Calculated properties

crystal & space group & system & method & remark & result \\
\hline
Ag2ZnSnS3Te & Cm, monoclinic & Cm ordering, 67% unlike pairs & PET-OMat-S (machine-learned potential) & - & cell volume per atom 25.6 Å^3/atom \\
InB3P2Sb2 & Cmm2, orthorhombic & - & MACE-MPA-0 (machine-learned potential) & doubtful: it relaxed to a cell whose proportions differ from the given one's by over 8% & lowest zone-centre optic mode frequency (negative when imaginary) 44.83 1/cm \\
Nb3Pd2 & I4/mmm, tetragonal & - & PET-OMAD-S (machine-learned potential) & - & cell volume per atom 16.1 Å^3/atom \\
AgAu5P & P4/mmm, tetragonal & - & r2SCAN meta-GGA & - & calculated VBM–CBM gap 0.00 eV \\
NbMoIr2Co4 & Cmmm, orthorhombic & - & DFT (PBEsol) & - & formation energy from the elements -0.24 eV per atom \\
Rb3RuH6 & Fm-3m & at 3 GPa & PBEsol+SOC & - & max. atomic spin moment ms 0.863 μB; largest orbital moment magnitude on any atom 0.257 μB \\
MgSc2N & P6_3/mmc, hexagonal & (0001) in-plane biaxial strain of -1.5% & HSE06 hybrid DFT & - & DOS within ~0.2 eV of EF 0.674 states/eV per atom \\
BAl3P4 & Amm2 & - & GFN1-xTB (tight binding) & - & cell volume per atom 19.1 Å^3/atom \\
BaTiP2 & R-3m, rhombohedral & using the BaHfP2 cell parameters & r2SCAN meta-GGA & - & avg. NN distance rNN 2.790 angstrom; mean distance between the titanium site and the 6 closest atoms 2.638 angstrom \\
Nb2MoCo & P4/mmm, tetragonal & - & r2SCAN meta-GGA & - & formation energy from the elements -0.11 eV per atom \\
Sr3B2O6 & R-3c, rhombohedral & - & DD-r2SCANH & - & calculated VBM–CBM gap 7.92 eV \\
Ba5As2OSe & P4/mmm, tetragonal & - & HSE06 hybrid DFT & - & cell volume per atom 34.5 Å^3/atom \\
MnPb3S2Te2 & R-3m, rhombohedral & - & Hartree-Fock & - & calculated VBM–CBM gap 4.75 eV \\
SrCuSeF & P4/nmm & - & RS-DDH & - & threshold energy for strong absorption (10 per micrometer) 3.591 eV; spectral reflectance at 589 nm 16.87 %; refractive index at 589 nm 2.394; imaginary refractive index (589 nm) 0.000; refractive index at 193 nm 2.180; imaginary refractive index (193 nm) 1.225 \\
NbCo4Pt & F-43m, cubic & (001) in-plane biaxial strain of +1.5% & HSE06 hybrid DFT & - & calculated VBM–CBM gap 0.00 eV \\
HfCrN & P4/nmm, tetragonal & - & r2SCAN meta-GGA & - & cell volume per atom 11.8 Å^3/atom \\
HfCoGe & Pnma & -1.2% biaxial strain in the (001) plane & DFT (PBEsol) & - & cell volume per atom 14.5 Å^3/atom \\
BaMg2La & Fm-3m & - & r2SCAN meta-GGA & - & bulk modulus K 24 GPa \\
Y9In3O2 & P-3m1 & - & MACE-MPA-0 (machine-learned potential) & - & cell volume per atom 24.6 Å^3/atom \\
Cu3AgZn2Si2Te8 & C2 & +1% biaxial strain in the (010) plane, other dimensions held & ωB97X & - & threshold energy for strong absorption (10 per micrometer) 5.424 eV; spectral reflectance at 589 nm 16.47 %; refractive index at 589 nm 2.366; imaginary refractive index (589 nm) 0.000; refractive index at 193 nm 3.046; imaginary refractive index (193 nm) 0.961 \\
KSeO4 & P-1, triclinic & uniaxial strain ε = +1.5% along [100] & r2SCAN meta-GGA & - & strain-induced change in total energy 0.066 meV atom⁻¹; longitudinal stress in uniaxial tension (+) or compression (−) 0.223 GPa \\
Mg3HgZn3O7 & R3m & - & r2SCAN meta-GGA & - & electron effective mass m* 0.27 m₀ \\
ReNi2Pd2Cu3 & P4mm & - & PET-OMat-S (machine-learned potential) & without LO-TO splitting & highest-frequency Γ mode without LO–TO splitting 250 1/cm \\
Rb2CuNiCl6 & P-3m1, trigonal & (0001) in-plane biaxial strain of -1% & DFT (PBEsol) & doubtful & cell volume per atom 23.2 Å^3/atom \\
VNiSi & P6_3/mmc, hexagonal & - & r2SCAN meta-GGA & - & mass per unit volume 6.456 g/cm3; avg. NN distance rNN 2.393 angstrom; lattice parameter along the a axis 3.966 angstrom; cell parameter along the c axis 5.201 angstrom; d_min(Ni–any atom) 2.290 angstrom \\
Th3P4-type Hf3N4 & - & - & DFT (PBEsol) & - & electron effective mass m* 0.35 m₀ \\
Mg2LaTaO6 & R3, rhombohedral & - & HSEsol & - & calculated VBM–CBM gap 5.77 eV \\
Nb2Mo5 & C2/m & +3% biaxial strain in the (001) plane & PET-OMAD-S (machine-learned potential) & - & cell volume per atom 16.4 Å^3/atom \\
BaZnO2 & P3_121, trigonal & (10-10) in-plane biaxial strain of -0.8% & DSH & - & calculated VBM–CBM gap 5.20 eV \\
ZrAlGe & Cmcm, orthorhombic & - & rMS-RPBEl & - & DOS within ~0.2 eV of EF 0.450 states/eV per atom \\
Gd4BiSbN4 & P4/mmm & on the lattice of Gd4BiSbO4 & HSE06 hybrid DFT & - & DOS within ~0.2 eV of EF 0.347 states/eV per atom; spin polarisation of the electronic states near the Fermi level 66.14 %; max. atomic spin moment ms 6.904 μB \\
TiSn4C5 & P3m1, trigonal & - & PET-OMat-S (machine-learned potential) & without LO-TO splitting & highest-frequency Γ mode without LO–TO splitting 691 1/cm \\